Computed values

formula, space group, system, expt., functional, remark, result
rutile vanadium dioxide(100) surface, -, 6.9 Å film, -, DFT (PBEsol), doubtful, mean distance to the nearest neighbour 1.812 Å; distance between the film's outermost nuclei 6.541 Å; shortest distance between two atoms 1.763 Å
lithium fluoride (LiF), -, "neutral fluorine-site vacancy (VF), 54-atom cell", -, DFT (PBEsol), -, mean outward shift of the defect site's first shell of neighbours 0.042 Å; largest shift of a host atom 0.042 Å
TaSiC2, "P3m1, trigonal", -, -, rSCAN, -, density of states within about 0.4 eV of the Fermi level 0.223 states/eV per atom
GaSc3N4, "P4/mmm, tetragonal", "neutral gallium-on-scandium antisite (GaSc) (site 2 of 2), 32-atom cell", -, DFT (r2SCAN), -, mean outward shift of the defect site's first shell of neighbours -0.016 Å; largest shift of a host atom 0.032 Å
As2Sb2SeTe4S, -, two-dimensional crystal, -, MACE-MPA-0 (machine-learned potential), -, energy of mixing from As2Sb2SeTe5 and As2Sb2SeS5 as such sheets 11.35 meV/atom
ZnMg2O3(100) surface, "C2/m, monoclinic", 12.8 Å film, -, DFT (PBE), -, calculated band gap 2.42 eV
CuPt-ordered AlInP2(11-20) surface, "R3m, rhombohedral", 8.1 Å film, -, PBEsol+D3(BJ), -, surface energy 1.05 J/m2
α-quartz SiO2, P3221, -, "formation enthalpy = -909.1 kJ/mol (chalcedony, 298 K, derived from solubility measurements)", DFT (PBEsol), -, formation energy -2.88 eV/atom
Mo2WSi6(001) surface, "C222, orthorhombic", 6.6 Å film, -, DFT (PBE), -, work function 4.30 eV
CaBaF4, "R-3m, rhombohedral", -, -, DFT (PBEsol), -, volume 16.5 Å³/atom
GaAlNP, P2221, -, -, PET-OMAD-S (machine-learned potential), -, transverse speed of sound in a polycrystal 4.035 km/s; elastic Debye temperature 541.2 K
Al4Ni3, "R-3m, rhombohedral", "gold atom occupying a nickel lattice site (AuNi) (next to 3 Al and 9 Ni), 16.7% Au", -, PW91, -, density of states within about 0.4 eV of the Fermi level 0.535 states/eV per atom
CdZnO2, -, "thin (110)-oriented layer, about 9 Å thick ({100} on the underlying cubic axes), with Mn for the outermost Cd", -, DFT (r2SCAN), -, net magnetic moment 0.62 μB/atom
aluminium chloride (AlCl3), "C2/m, monoclinic", "two-dimensional crystal, 4 layers", -, DFT (LDA), -, electron affinity 2.38 eV
Ag, Fm-3m, "(110) surface, 7.1 Å film", "Ag (Fm-3m): mean surface energy = 1.1 J/m² (solid-vapour, at the melting point)", SCC-DFTB (tight binding), -, surface energy 1.26 J/m2
Au2O3, Fdd2, "N substituting for O (2-fold site), 1 in 18", -, HSE06@PBE, -, calculated widest gap near the Fermi level 2.475 eV; calculated gap between filled and empty levels 2.475 eV; net spin moment of the cell 1 μB; largest spin moment on one atom 0.313 μB